{"compound": "rock-salt LaSe", "space_group": "Fm-3m", "experiment": "Debye temperature = 231 K (NaCl type, calorimetric, from specific heat at helium temperatures)", "method": "SevenNet-l3i5 (machine-learned potential)", "speed of sound (longitudinal, polycrystalline) [km/s]": 4.218, "polycrystalline shear wave velocity [km/s]": 2.117, "Debye temperature from elastic constants [K]": 231.6}
{"compound": "MgZnGa4O8", "space_group": "#216", "method": "SevenNet-0 (machine-learned potential)", "speed of sound (longitudinal, polycrystalline) [km/s]": 6.719, "polycrystalline shear wave velocity [km/s]": 3.427, "Debye temperature from elastic constants [K]": 517.1}
{"compound": "TiTaMoAl", "space_group": "#216", "method": "EAM (force field)", "speed of sound (longitudinal, polycrystalline) [km/s]": 4.774, "polycrystalline shear wave velocity [km/s]": 2.227, "Debye temperature from elastic constants [K]": 287.5}
{"compound": "TiFeTe", "space_group": "F-43m", "method": "MACE-MPA-0 (machine-learned potential)", "speed of sound (longitudinal, polycrystalline) [km/s]": 5.805, "polycrystalline shear wave velocity [km/s]": 2.727, "Debye temperature from elastic constants [K]": 360.1}
{"compound": "Ti3Ge", "space_group": "Pm-3n", "method": "PET-OMat-S (machine-learned potential)", "speed of sound (longitudinal, polycrystalline) [km/s]": 5.636, "polycrystalline shear wave velocity [km/s]": 2.890, "Debye temperature from elastic constants [K]": 382.0}
{"compound": "cubic potassium cadmium fluoride", "method": "r²SCAN", "speed of sound (longitudinal, polycrystalline) [km/s]": 4.879, "polycrystalline shear wave velocity [km/s]": 2.417, "Debye temperature from elastic constants [K]": 314.9}
{"compound": "B1 lead(II) selenide", "experiment": "longitudinal speed of sound = 3200 m/s (300 K, ultrasonic pulse-echo), transverse speed of sound = 1760 m/s (NaCl type), Debye temperature = 138 K (cubic, single crystal)", "method": "PET-OMat-S (machine-learned potential)", "speed of sound (longitudinal, polycrystalline) [km/s]": 3.024, "polycrystalline shear wave velocity [km/s]": 1.682, "Debye temperature from elastic constants [K]": 179.4}
{"compound": "YGa3", "space_group": "#221", "method": "MACE-MPA-0 (machine-learned potential)", "speed of sound (longitudinal, polycrystalline) [km/s]": 4.304, "polycrystalline shear wave velocity [km/s]": 2.540, "Debye temperature from elastic constants [K]": 310.5}
{"compound": "L12 TiPd3", "space_group": "#221", "method": "MACE-MPA-0 (machine-learned potential)", "speed of sound (longitudinal, polycrystalline) [km/s]": 5.654, "polycrystalline shear wave velocity [km/s]": 3.092, "Debye temperature from elastic constants [K]": 415.1}
{"compound": "PbGe", "space_group": "#216", "method": "SevenNet-l3i5 (machine-learned potential)", "speed of sound (longitudinal, polycrystalline) [km/s]": 2.318, "polycrystalline shear wave velocity [km/s]": 0.697, "Debye temperature from elastic constants [K]": 73.30}
{"compound": "iridium (Ir)", "experiment": "longitudinal speed of sound = 5.38 km/s (298 K), transverse speed of sound = 3050 m/s (fcc), Debye temperature = 420 K (calorimetric, limit T to 0 K)", "method": "CHGNet 0.3.0 (machine-learned potential)", "speed of sound (longitudinal, polycrystalline) [km/s]": 4.542, "polycrystalline shear wave velocity [km/s]": 1.866, "Debye temperature from elastic constants [K]": 257.5}
{"compound": "L12 TiNi3", "space_group": "Pm-3m", "method": "r²SCAN+rVV10", "speed of sound (longitudinal, polycrystalline) [km/s]": 6.665, "polycrystalline shear wave velocity [km/s]": 3.656, "Debye temperature from elastic constants [K]": 540.2}
{"compound": "Mg3Al", "space_group": "Pm-3m", "method": "CHGNet 0.3.0 (machine-learned potential)", "speed of sound (longitudinal, polycrystalline) [km/s]": 5.336, "polycrystalline shear wave velocity [km/s]": 2.245, "Debye temperature from elastic constants [K]": 274.6}
{"compound": "Li6CdCl8", "space_group": "#225", "method": "PET-MAD-S 1.6 (machine-learned potential)", "speed of sound (longitudinal, polycrystalline) [km/s]": 4.658, "polycrystalline shear wave velocity [km/s]": 2.701, "Debye temperature from elastic constants [K]": 337.1}
{"compound": "L12 Cu3Ag", "method": "AM05", "speed of sound (longitudinal, polycrystalline) [km/s]": 4.834, "polycrystalline shear wave velocity [km/s]": 2.308, "Debye temperature from elastic constants [K]": 331.3}
{"compound": "Zn3GaN", "space_group": "#221", "method": "PET-OMAD-S (machine-learned potential)", "speed of sound (longitudinal, polycrystalline) [km/s]": 4.131, "polycrystalline shear wave velocity [km/s]": 1.317, "Debye temperature from elastic constants [K]": 185.1}